When HfW₃B₄ (space group No. 25) is calculated with PBEsol, the lowest Γ-point phonon frequency excluding acoustic modes (imaginary reported as negative) is 119.2 cm^-1, the λ_e-ph is 0.524 and the conduction-electron mean free path at 300 K is 6.326 nm.